1. monoclinic zirconia, Cr replacing Zr (Cr_{Zr}), charge -1, spin 3/2, about C1 symmetry, nucleus: O with 1 Cr at 1.94 Å and 2 Zr at 2.05 to 2.07 Å, 1.94 Å from the atom with the most spin: r2SCAN on HSE06 geometries (remark: in a test radical the isotropic part was over 25% off the all-electron value) ¹⁷O A_iso 0.87 MHz, electron–nuclear dipolar coupling constant T for ¹⁷O (A∥ = A_iso + 2T) 1.79 MHz
2. monoclinic hafnium oxide in P2_1/c, no. 14, Ti replacing Hf next to Li at an interstitial site (Ti_{Hf}–Li_{i}), charge -1, spin 1, about C1 symmetry, nucleus: O with 2 Hf at 2.00 to 2.02 Å and 1 Ti at 2.09 Å, 2.09 Å from the atom with the most spin: DD-PBE0 on HSE06 geometries ¹⁷O A_iso 1.45 MHz, electron–nuclear dipolar coupling constant T for ¹⁷O (A∥ = A_iso + 2T) -0.75 MHz, nuclear quadrupole coupling constant of ¹⁷O -0.66 MHz, spin density integrated over the atom's Voronoi cell 0.022 electrons
3. α-Al2O3 in R-3c, C on Al's site next to Zr on Al's site, charge -1, spin 1/2, about C1 symmetry, nucleus: O with 3 Al at 1.78 to 1.92 Å and 1 Zr at 2.82 Å, 2.7 Å from the atom with the most spin: PBEsol on HSE06 geometries (remark: this charge is never the stable one) ¹⁷O A_iso -5.60 MHz, electron–nuclear dipolar coupling constant T for ¹⁷O (A∥ = A_iso + 2T) -2.01 MHz, nuclear quadrupole coupling constant of ¹⁷O 2.35 MHz, spin density integrated over the atom's Voronoi cell 0.012 electrons